RPBE//r²SCAN+rVV10 predicts that the reaction Zn(NH2)2* → Zn vacancy + Zn(NH2)2(g) at a top Zn atom (originally bonded to 4 F and 1 O) on surface-fluorinated wurtzite ZnO(101̄0), θ(F) = 11.9 nm⁻² (1.34 nm² supercell) (remark: not checked against measurements; the surface is metastable, as it has a lower form) has an E_des of the etch product of 2.11 eV.
HSE06-D3(BJ)//r²SCAN+rVV10 gives the reaction AlH2* + F* → Al vacancy + AlH2F(g) at a top Al atom (originally bonded to 5 F) on AlF₃ in amorphous form (1.39 nm² supercell) (remark: not checked against measurements; a state may be metastable; one site of one small amorphous model) an E_des of the etch product of 3.41 eV.
HSE06-D3(BJ)//r²SCAN+rVV10 predicts that the reaction In(C2H5)2* + F* → In vacancy + InF(C2H5)2(g) at a top In atom (originally bonded to 6 F) on InF₃(011̄2) (1.17 nm² supercell) (remark: not checked against measurements; a state may be metastable) has an E_des of the etch product of 2.68 eV.
HSE06-D3(BJ)//r²SCAN+rVV10 gives the reaction LiCl* → Li vacancy + LiCl(g) at a top Li atom (originally bonded to 5 F) on LiF(100) (1.18 nm² supercell) (remark: not checked against measurements) an E_des of the etch product of 3.71 eV.
HSE06-D3(BJ)//r²SCAN+rVV10 predicts that the reaction Mg(OH)* + Cl* → Mg vacancy + MgCl(OH)(g) at a top Mg atom (originally bonded to 5 Cl) on MgCl₂(101̄4) (1.56 nm² supercell) (remark: not checked against measurements) has an E_des of the etch product of 4.26 eV.
RPBE//r²SCAN+rVV10 gives the reaction Hf(acnac)* + 3 F* → Hf vacancy + HfF3(acnac)(g) (acnac = 4-iminopent-2-en-2-olate) at a top Hf atom (originally bonded to already come out onto the surface, 6.3 Å from its site, and has 6 F) on fluorinated monoclinic HfO2(-111), with 18.3 F per nm² (in a rebuilt form of the surface, 1.31 nm² cell) (remark: not checked against measurements; the surface has many rebuilt forms, and lower ones may exist; the surface is metastable, as it has a lower form) an E_des of the etch product of 0.22 eV.
RPBE//r²SCAN+rVV10 predicts that the reaction La(CH3)2* + Cl* → La vacancy + LaCl(CH3)2(g) at a top La atom (originally bonded to 8 Cl) on LaCl₃(101̄0) (1.96 nm² supercell) (remark: not checked against measurements) has an E_des of the etch product of 1.78 eV.
ωB97M-V//r²SCAN+rVV10 gives the reaction AlBr2* + F* → Al vacancy + AlFBr2(g) at a top Al atom (originally bonded to 2 O and 2 F) on amorphous Al₂O₃ film surface carrying 7.2 fluorine atoms per nm² (1.11 nm² supercell) (remark: not checked against measurements; a state may be metastable; one patch of a glass that a learned potential made; the surface is metastable, as it has a lower form) an E_des of the etch product of 3.03 eV.